transition-state theory on optB88-vdW//r2SCAN+rVV10 run on amorphous SiO2 with 4.1 OH per nm², reaction O-[C3H9Si]* + Mo(NMe2)4 → O-Mo(NMe2)3* + [C3H9Si]NMe2 (Mo(NMe2)4 = tetrakis(dimethylamido)molybdenum) at a full inhibitor layer of (dimethylamino)trimethylsilane (bound by SiMe3(NMe2) + H* → SiC3H9* + C2H7N; 2.8 per nm²), 1.45 nm² cell, gas at 10 Pa (remark: not checked against measurements; its electronic state is in doubt; one patch of a glass that a learned potential made; the slab has a lower form; with estimated vibrations) finished: log10 of the net rate per site in s⁻¹ at 150 °C, ignoring competing reactions = -30.2, log10 of the net rate per site in s⁻¹ at 250 °C, ignoring competing reactions = -25.4, log10 of the net rate per site in s⁻¹ at 350 °C, ignoring competing reactions = -22.0
transition-state theory on HSE06-D3(BJ)//r2SCAN+rVV10 run on amorphous Al2O3 surface bearing 7.2 OH groups per nm², reaction C5HF6O2* + H* → Hhfac at a full inhibitor layer of hexafluoroacetylacetone (enol) (bound by Hhfac + OH* → C5HO2F6* + H2O; 2.7 per nm²), 1.11 nm² surface unit cell (remark: r2SCAN+rVV10 missed its lab check on layers' densities and losses; one patch of a glass that a learned potential made; the loss may only thin the layer; the slab has a lower form) finished: log10 of the net rate per site in s⁻¹ at 150 °C, ignoring competing reactions = 0.5, log10 of the net rate per site in s⁻¹ at 250 °C, ignoring competing reactions = 3.0, log10 of the net rate per site in s⁻¹ at 350 °C, ignoring competing reactions = 4.7, log10 of the net rate per site in s⁻¹ at 450 °C, ignoring competing reactions = 5.9
transition-state theory on rev-vdW-DF2//r2SCAN+rVV10 run on a-Si3N4 slab terminated by NH2 (4.3 nm⁻²) and NH (4.3 nm⁻²), reaction [C2H3O2]* + HfCp(NMe2)3 → NMe2* + [C2H3O2]Hf(C5H5)(NMe2)2 (HfCp(NMe2)3 = (cyclopentadienyl)tris(dimethylamido)hafnium) at a full inhibitor layer of acetic acid (bound by AcOH + NH2* → C2H3O2* + NH3; 4.3 per nm²), less one molecule per cell,, 10 Pa gas pressure, 1.16 nm² cell (remark: not checked against measurements; from a constrained structure, not a true saddle; its edge-sharing tetrahedra may be unusually reactive; one patch of a glass that a learned potential made; the separated products may be too high; the slab has a lower form; with estimated vibrations) finished: log10 of the net rate per site in s⁻¹ at 150 °C, ignoring competing reactions = -17.1, log10 of the net rate per site in s⁻¹ at 250 °C, ignoring competing reactions = -14.8, log10 of the net rate per site in s⁻¹ at 350 °C, ignoring competing reactions = -13.2
transition-state theory on rev-vdW-DF2//r2SCAN+rVV10 run on pristine Ru(0001), reaction RuCpEt(CO)2 → Ru(C5H5)Et(CO)* + CO* (RuCpEt(CO)2 = dicarbonyl(cyclopentadienyl)(ethyl)ruthenium) at a full inhibitor layer of aniline (bound by aniline → C6H6N* + ½ H2; 1.9 per nm²), less one molecule per cell,, 10 Pa gas pressure, 1.57 nm² cell (remark: not checked against measurements; with estimated vibrations) finished: log10 of the net rate per site in s⁻¹ at 150 °C, ignoring competing reactions = 4.2, log10 of the net rate per site in s⁻¹ at 250 °C, ignoring competing reactions = 3.9, log10 of the net rate per site in s⁻¹ at 350 °C, ignoring competing reactions = 3.6
transition-state theory on r2SCAN+rVV10 run on bare W(110), reaction HfI4 → HfI4* (between the inhibitors) at a full inhibitor layer of bis(dimethylamino)dimethylsilane (bound by SiMe2(NMe2)2 → SiC4H12N* + C2H6N*; 1.3 per nm²), 1.48 nm² cell, gas at 10 Pa (remark: not checked against measurements; from a constrained structure, not a true saddle; the inhibitors move aside, over an unknown barrier; the top may be a constrained point on the way into the layer; with estimated vibrations) finished: log10 of the net rate per site in s⁻¹ at 150 °C, ignoring competing reactions = -7.0, log10 of the net rate per site in s⁻¹ at 250 °C, ignoring competing reactions = -5.8, log10 of the net rate per site in s⁻¹ at 350 °C, ignoring competing reactions = -5.0